compound  space group  case  theory  remark  isotropic ⁶¹Ni hyperfine interaction [MHz]
wurtzite AlN  P63mc  Ni on Al's site, charge 0, spin 3/2, about C3v symmetry, nucleus: Ni with 4 N at 1.93 to 1.95 Å, part of the defect and with the most spin  PBEsol on HSE06 geometries  transition-metal guests' couplings missed their lab check; much of the isotropic part may be the PAW potential's error; the orbital term is left out, and may be large  37.0